the aqueous oxidation of the Si-H bond of Si(SiH3)3-H (a cluster model of silicon) by HO2⁻, no further explicit waters, etchant at 1 mol/L, multistep oxidation / PBE0-D3(BJ)/SMD//B3LYP-D4 (remark: this method missed its lab check; no saddle was found, so a constrained structure stands in for it; in ωB97M-V/SMD it lies below a neighboring minimum, so is no barrier from that side; with so few waters the separated reactants lie too high, so the etchant seems too reactive) / relative Gibbs energy of TS1 (Si-O formation, 25 °C, separated reactants taken as zero): 25.6 kJ mol⁻¹
H2SO4-induced splitting of In(OH)2(H2O)-PH2 (InP model cluster) at its In–P bond under aqueous conditions, 3 further explicit waters, etchant at 1 mol/L, its parts already together, a path on which the metal first binds the new group / LC-ωPBE-D3(BJ)/SMD//B3LYP-D4 (remark: this method missed its lab check; includes the metal's uptake of water; the metal may hold too few waters) / G_rel of the first TS (H transfer) at 25 °C, referenced to the free reactants: -26.2 kJ mol⁻¹ / Gibbs energy of the first intermediate relative to the separated reactants, with the bond whole and no new group other than water on the metal, 25 °C: -68.6 kJ mol⁻¹ / Gibbs energy of the In–O bond-forming transition state (TS2) at 25 °C measured from the reactants at infinite separation: -35.5 kJ mol⁻¹ / relative Gibbs energy of TS3 (In-P scission, 25 °C, separated reactants = 0): -49.5 kJ mol⁻¹